Formula & Symmetry & Case & Theory & Remark & γ_surf [J/m2] \\
\hline
indium gallium aluminum antimonide (InGa2Al2Sb5) & Cm & (010) surface, thickness t = 8.8 Å & optPBE-vdW & doubtful: it includes the strain energy of another functional's geometry & 0.55 \\
lead manganese oxide (PbMn2O6) & P-31m & (11-20) surface, thickness t = 9.8 Å & r2SCAN & not the ground state & 1.40 \\
Ir-Rh-Co compound Ir3RhCo4 & R3m & (11-20) surface, thickness t = 6.6 Å & LDA & doubtful: it includes the strain energy of another functional's geometry & 3.36 \\
Zr2AuZn & P4/mmm & (110) surface, 8.7 Å film & r²SCAN+SOC & - & 1.56 \\
TaV2Co5 & I4/mmm & (100) surface, 9.0 Å film & r2SCAN & doubtful: it includes the strain energy of another functional's geometry & 3.17 \\
Rh-Pd-Zn-Al compound RhPdZnAl & P4mm & (110) surface, thickness t = 10.7 Å & BLYP & doubtful: it includes the strain energy of another functional's geometry & 1.02 \\
Hf8C2N3 & C2/m & (100) surface, thickness t = 10.5 Å & PBEsol & - & 3.05 \\
PbBiO2F & P2_1/m & (010) surface, thickness t = 7.7 Å & HSE06 & - & 0.22 \\